DFT results

| crystal | functional | remark | work of separation of the interface [J/m2] |
|---|---|---|---|
| Σ9 (111)/(-1-15)[1-10] asymmetric tilt grain boundary in rock-salt HfN | RPBE | not checked against measurements; a lower structure may exist | 2.41 |
| Σ27 (115)[1-10] symmetric tilt grain boundary in fluorite CoSi2 | r²SCAN | not checked against measurements; may include another fault beside the boundary; a lower structure may exist | 3.81 |
| the Σ5 (310)[001] symmetric tilt grain boundary in β-Sn | r²SCAN | not checked against measurements; r2SCAN puts another bulk phase lower; a lower structure may exist; the work of separation may be too high; may not be converged; may depend on the cell's size; the boundary is a wide layer | 0.75 |
| Σ43 (556)[1-10] symmetric tilt grain boundary in bcc Ta | GGA-PBEsol | not checked against measurements; a lower structure may exist; may depend on the cell's size | 4.67 |